Computed values

V(La)^{0} in MgLa2Pd2 (space group P4/mbm) (30-atom cell) was studied in SG4, where its electronic density of states near the Fermi level (within about 0.4 eV) equals 0.679 states/eV per atom. a KBiS2(10-10) slab (space group P-3m1) (7.0 Å film) was studied in MS1, where its IP equals 5.33 eV. Within DFT (LDA), Ti4MoWP4 (space group P4/m) is found to have a formation enthalpy of -1.05 eV/atom. Sc(Ni) in gamma-Ni2SiO4 (1 in 16) was studied in PBEsol+DMFT, where its largest paramagnetic-state d-shell local moment at long times equals 1.883 μB and its largest unscreened (instantaneous) d-shell local moment equals 1.916 μB. Within hybrid DFT (HSE06), UCuBi2 (space group P4/nmm) (remark: not the ground state) is found to have an electronic density of states near the Fermi level (within about 0.2 eV) of 0.547 states/eV per atom, a spin polarisation in the vicinity of the Fermi level of 59.76 % and a maximum site-projected spin moment of 2.267 μB. The (101) surface of Ni5Cu (space group P4/mmm) (4.8 Å film) was studied in rMS-RPBEl (remark: doubtful: it includes the strain energy of another functional's geometry), where its γ_surf equals 2.20 J m⁻². Within DFT (r2SCAN), KLiCdO2 (space group C2/m) is found to have a Voigt–Reuss–Hill shear modulus of 19.67 GPa, a VRH Young's modulus of 52.76 GPa, a νH of 0.341, a longitudinal acoustic velocity (polycrystalline average) of 4.438 km s⁻¹, a polycrystalline shear wave velocity of 2.178 km s⁻¹ and a θD from the mean sound velocity of 293.6 K. Within hybrid DFT (HSE06), Ni2InSnBi2 (space group P42/mcm) is found to have a mean atomic volume of 21.9 Å3/atom.